First-principles data

At the PBE+D3(BJ) level, NbSTe (space group P-6m2, No. 187) shows a mean atomic volume of 21.5 Å^3/atom.

At the r2SCAN meta-GGA level, Ru2N (space group R-3m) (+3.6% shear strain between [0001] and [1-100]) shows a near-Fermi-level density of states (DOS, window half-width ≈ 0.2 eV) of 1.043 states/eV per atom, a mean magnitude of the group velocity on the Fermi surface of 4.339 10⁵ m/s, a strain energy of 2.029 meV per atom and a shear stress of 1.583 GPa.

According to vdW-DF-cx, MoSTe (space group R3m, No. 160) (-1.2% biaxial strain parallel to (0001)) has a lowest ω_opt(Γ) (< 0 if imaginary) of 160.7 cm-1.

At the r²SCAN+rVV10 level, CuTaO3 (space group Cmcm) (remark: doubtful: it relaxed to a cell whose proportions differ from the given one's by over 8%) shows a directional harmonic mean hole mass ⟨1/m_h*⟩⁻¹ of 2.415 m₀.